DFT results

We ran PET-MAD-S 1.6 (machine-learned potential) on PbMgCs2Cl6 (Fm-3m, #225) and found that its longitudinal wave speed cL in a polycrystal is 3.584 km/s, its polycrystalline shear wave velocity is 1.958 km/s and its elastic Debye temperature θD is 207.4 K. We ran DFT (PBEsol) on AlGa2As3 (C222, #21) and found that its longitudinal wave speed cL in a polycrystal is 5.144 km/s, its polycrystalline shear wave velocity is 2.962 km/s and its elastic Debye temperature θD is 345.7 K. We ran DFT (PBEsol) on GaAlCu2I8 (C2, #5) and found that its longitudinal wave speed cL in a polycrystal is 1.972 km/s, its polycrystalline shear wave velocity is 1.220 km/s and its elastic Debye temperature θD is 121.8 K. We ran DFT (PBEsol) on La4SnSeS2 (I-4m2) and found that its longitudinal wave speed cL in a polycrystal is 4.448 km/s, its polycrystalline shear wave velocity is 2.472 km/s and its elastic Debye temperature θD is 271.0 K. We ran GFN1-xTB (tight binding) on Al3InP2AsSb (P1) and found that its longitudinal wave speed cL in a polycrystal is 3.599 km/s, its polycrystalline shear wave velocity is 2.404 km/s and its elastic Debye temperature θD is 276.4 K. We ran PET-OMat-S (machine-learned potential) on TaCu2Al (Fm-3m) and found that its longitudinal wave speed cL in a polycrystal is 4.583 km/s, its polycrystalline shear wave velocity is 1.915 km/s and its elastic Debye temperature θD is 266.4 K. We ran DFT-LDA on Al2GaSbAs2 (Imm2, #44) and found that its longitudinal wave speed cL in a polycrystal is 5.136 km/s, its polycrystalline shear wave velocity is 2.896 km/s and its elastic Debye temperature θD is 331.9 K. We ran PET-OMAD-S (machine-learned potential) on Ti3InN (Pm-3m) and found that its longitudinal wave speed cL in a polycrystal is 5.739 km/s, its polycrystalline shear wave velocity is 2.703 km/s and its elastic Debye temperature θD is 373.2 K. We ran DFT (PBEsol) on Ga3Fe2Mn (Cmmm, #65) and found that its longitudinal wave speed cL in a polycrystal is 5.212 km/s, its polycrystalline shear wave velocity is 2.939 km/s and its elastic Debye temperature θD is 399.5 K. When TaZrBa2O6 (Fm-3m, #225) is calculated with PET-OMAD-S (machine-learned potential), the longitudinal wave speed cL in a polycrystal is 6.235 km/s, the polycrystalline shear wave velocity is 3.479 km/s and the elastic Debye temperature θD is 477.6 K. When Mg3GeO (Pm-3m, #221) is calculated with SevenNet-0 (machine-learned potential), the longitudinal wave speed cL in a polycrystal is 6.380 km/s, the polycrystalline shear wave velocity is 3.866 km/s and the elastic Debye temperature θD is 515.0 K. When sulvanite-type Cu3VTe4 (P-43m) is calculated with DFT (PBEsol), the longitudinal wave speed cL in a polycrystal is 3.115 km/s, the polycrystalline shear wave velocity is 1.786 km/s and the elastic Debye temperature θD is 203.6 K. We ran PET-OMat-S (machine-learned potential) on ZnCu4Sc (F-43m, #216) and found that its longitudinal wave speed cL in a polycrystal is 4.949 km/s, its polycrystalline shear wave velocity is 2.633 km/s and its elastic Debye temperature θD is 364.7 K. When B3PAsSb (Cm, #8) is calculated with DFT (r2SCAN), the longitudinal wave speed cL in a polycrystal is 7.779 km/s, the polycrystalline shear wave velocity is 5.024 km/s and the elastic Debye temperature θD is 676.4 K. When Ga2ZnSeSTe2 (P1, #1) is calculated with DFT (PBEsol), the longitudinal wave speed cL in a polycrystal is 3.656 km/s, the polycrystalline shear wave velocity is 2.116 km/s and the elastic Debye temperature θD is 236.7 K. We ran DFT (PBEsol) on Y6AgAu3In2 (I4mm) and found that its longitudinal wave speed cL in a polycrystal is 3.787 km/s, its polycrystalline shear wave velocity is 1.947 km/s and its elastic Debye temperature θD is 226.6 K.